Simulation summary

KNpSnCl6 (P-31c) by r2SCAN+U → field gradient Vzz (Cl) -4.75 ×10²¹ V/m², field gradient's asymmetry (Cl) 0.74, quadrupole coupling size (Cl) 9.38 MHz, highest NQR line (Cl) 5.10 MHz
ZnAl2Se4 (Fd-3m) by DFT-r2SCAN → field gradient Vzz (Zn) 0.00 ×10²¹ V/m², field gradient Vzz (Al) -0.17 ×10²¹ V/m², field gradient's asymmetry (Al) 0.00, quadrupole coupling size (Al) 0.601 MHz, highest NQR line (Al) 0.180 MHz, field gradient Vzz (Se) 6.24 ×10²¹ V/m²
MgZnSi (Pnma, #62) by DFT-r2SCAN → field gradient Vzz (Mg) -0.36 ×10²¹ V/m², field gradient's asymmetry (Mg) 0.38, quadrupole coupling size (Mg) 1.72 MHz, highest NQR line (Mg) 0.502 MHz, field gradient Vzz (Zn) -1.64 ×10²¹ V/m², field gradient's asymmetry (Zn) 0.54
BaNi6As2 (P4/mmm, #123) by DFT-r2SCAN → field gradient Vzz (Ba) -9.19 ×10²¹ V/m², field gradient's asymmetry (Ba) 0.00, quadrupole coupling size (Ba) 52.4 MHz, highest NQR line (Ba) 26.2 MHz, field gradient Vzz (As) 2.64 ×10²¹ V/m², field gradient's asymmetry (As) 0.00
CaTi4Rh5 (P4/mmm, #123) by DFT-r2SCAN → field gradient Vzz (Ca) -5.13 ×10²¹ V/m², field gradient's asymmetry (Ca) 0.00, quadrupole coupling size (Ca) 5.06 MHz, highest NQR line (Ca) 1.09 MHz
ZrTaMn4 (R3m) by DFT-r2SCAN → field gradient Vzz (Zr) -1.95 ×10²¹ V/m², field gradient's asymmetry (Zr) 0.00, quadrupole coupling size (Zr) 8.31 MHz, highest NQR line (Zr) 2.49 MHz, field gradient Vzz (Ta) -4.77 ×10²¹ V/m², field gradient's asymmetry (Ta) 0.00
SrMg3Ag (P21/m, #11) by DFT-r2SCAN → field gradient Vzz (Sr) -2.33 ×10²¹ V/m², field gradient's asymmetry (Sr) 0.13, quadrupole coupling size (Sr) 17.2 MHz, highest NQR line (Sr) 2.86 MHz, field gradient Vzz (Ag) 7.47 ×10²¹ V/m², field gradient's asymmetry (Ag) 0.78
CaRhBi2 (P4/nmm, #129) by r2SCAN+rVV10 → field gradient Vzz (Ca) -1.20 ×10²¹ V/m², field gradient's asymmetry (Ca) 0.00, quadrupole coupling size (Ca) 1.18 MHz, highest NQR line (Ca) 0.253 MHz, field gradient Vzz (Rh) -0.66 ×10²¹ V/m², field gradient's asymmetry (Rh) 0.00
Na2FeH2F8 (C2/m, #12) by r2SCAN+U → field gradient Vzz (H) 2.67 ×10²¹ V/m², field gradient's asymmetry (H) 0.01, quadrupole coupling size (H) 0.184 MHz, highest NQR line (H) 0.139 MHz
Ba8Pd5Ag (I-4, #82) by DFT-r2SCAN → field gradient Vzz (Ag) -4.19 ×10²¹ V/m², field gradient's asymmetry (Ag) 0.00
KVO2(IO3)2 (P21/c) by DFT-r2SCAN → field gradient Vzz (K) -1.52 ×10²¹ V/m², field gradient's asymmetry (K) 0.56, quadrupole coupling size (K) 2.22 MHz, highest NQR line (K) 1.17 MHz, field gradient Vzz (V) 5.27 ×10²¹ V/m², field gradient's asymmetry (V) 0.99
Mg3Rh3Ga2B (P-62m, #189) by DFT-r2SCAN → field gradient Vzz (Ga) 11.8 ×10²¹ V/m², field gradient's asymmetry (Ga) 0.00, quadrupole coupling size (Ga) 48.9 MHz, highest NQR line (Ga) 24.4 MHz, field gradient Vzz (B) -0.52 ×10²¹ V/m², field gradient's asymmetry (B) 0.00
SrRu2Si2 (Fddd, #70) by DFT-r2SCAN → field gradient Vzz (Sr) 6.77 ×10²¹ V/m², field gradient's asymmetry (Sr) 0.40, quadrupole coupling size (Sr) 50.0 MHz, highest NQR line (Sr) 8.22 MHz, field gradient Vzz (Ru) 8.47 ×10²¹ V/m², field gradient's asymmetry (Ru) 0.12
Li2HgGa2I6 (P-1, #2) by r2SCAN+rVV10 → field gradient Vzz (Li) 0.083 ×10²¹ V/m², field gradient's asymmetry (Li) 0.37, quadrupole coupling size (Li) 0.081 MHz, highest NQR line (Li) 0.041 MHz, field gradient Vzz (Ga) -9.42 ×10²¹ V/m², field gradient's asymmetry (Ga) 0.37
C12H18N2Zn (P-1) by r2SCAN+rVV10 → field gradient Vzz (Zn) -14.5 ×10²¹ V/m², field gradient's asymmetry (Zn) 0.30, quadrupole coupling size (Zn) 42.8 MHz, highest NQR line (Zn) 12.6 MHz
Fe2MoAl (P4/mmm, #123) by DFT-r2SCAN → field gradient Vzz (Al) -1.46 ×10²¹ V/m², field gradient's asymmetry (Al) 0.08, quadrupole coupling size (Al) 5.17 MHz, highest NQR line (Al) 1.55 MHz